We ran DFT-PBEsol on a nanosheet of Ga6 Se1 Te5 (remark: doubtful: the cell and its end members may not have kept one structure) and found that its energy of mixing from GaSe and GaTe as such sheets is 5.109 meV/atom.
When a nanosheet of ordered GaTe$_{0.5}$Se$_{0.5}$ is calculated with DFT-PBE (remark: doubtful: the cell and its end members may not have kept one structure), the energy of mixing from GaSe and GaTe as such sheets is 8.590 meV/atom.